Simulation summary

compound  space group  functional  result
La2Ru3RhSi4  P-4m2  r²SCAN  bare conduction-electron plasma energy E$_p$ 3.85 eV; smallest principal value of unscreened ħω_p 3.15 eV; first (lowest) plasmon energy 15.42 eV; solar energy absorption of an opaque layer 49 %; VLT (10 nm film) 28 %; width of the hyperbolic frequency range 0.00 eV
BiZnInS4  Imma  r2SCAN shifted to the HSE06 gap  calculated onset–gap separation (E$_{onset}$ − E$_{gap}$) 1.23 eV; photon energy at which the direct absorption coefficient reaches 10 μm⁻¹ 2.96 eV; α$_{dir}$(589 nm) 0.00 per μm; theoretical maximum power conversion efficiency of a 0.5 μm thick solar cell from direct absorption 5.9 %
Ta2Se  C2/m  r²SCAN  stiffness coefficient c$_{11}$ 222 GPa; stiffness coefficient c$_{12}$ 95.2 GPa; stiffness coefficient c$_{13}$ 95.4 GPa; stiffness coefficient c$_{22}$ 252 GPa; stiffness coefficient c$_{23}$ 101 GPa; stiffness coefficient c$_{33}$ 235 GPa
monoclinic La$_4$Sb$_2$AsP  P2/m  r2SCAN+rVV10  stiffness coefficient c$_{44}$ 53.9 GPa; stiffness coefficient c$_{55}$ 53.7 GPa; stiffness coefficient c$_{66}$ 38.4 GPa; stiffness coefficient c$_{15}$ -18.0 GPa; stiffness coefficient c$_{25}$ 18.1 GPa; stiffness coefficient c$_{35}$ 0.1 GPa
tetragonal RbTlVCl$_4$  I4mm  r2SCAN+U+rVV10  energy above the convex hull 33 meV/atom; D$_{calc}$ 4.16 g/cm^3; formation energy with SOC -1.649 eV atom⁻¹
Ba3Pt2Ga9  Immm  r²SCAN  lightness (L*) 79; CIE a* 1; yellowness (b*) 2; CIELAB chroma 2
tetragonal YAgGa$_5$  P4/mmm  r²SCAN  reflection dip wavelength λ$_{dip}$ 400 nm; reflectance at the dip 63 %
cubic RbTe$_2$O$_6$  Fd-3m  r²SCAN  modulus of elasticity in shear 59.6 GPa; E-modulus 153 GPa; Poisson coefficient 0.28; D$_{calc}$ 5.15 g/cm^3; bulk modulus B 116 GPa; A^U 0.04
NaU3O5S3  P-62m  r²SCAN  electron mass m* in the basal (ab) plane 1.0 m₀
triclinic nickel(II) phosphate (Ni$_3$(PO$_4$)$_2$)  P-1  r2SCAN+U  stiffness coefficient c$_{45}$ -8.5 GPa; stiffness coefficient c$_{46}$ 6.5 GPa; stiffness coefficient c$_{56}$ 2.5 GPa
orthorhombic EuLu$_2$O$_4$  Pnma  r²SCAN  stiffness coefficient c$_{11}$ 196 GPa; stiffness coefficient c$_{12}$ 77.6 GPa; stiffness coefficient c$_{13}$ 72.7 GPa; stiffness coefficient c$_{22}$ 301 GPa; stiffness coefficient c$_{23}$ 94.4 GPa; stiffness coefficient c$_{33}$ 254 GPa
tetragonal Ni$_2$RuZn  P4/mmm  r²SCAN  lightness (L*) 86; CIE a* 0.00; yellowness (b*) 1; CIELAB chroma 1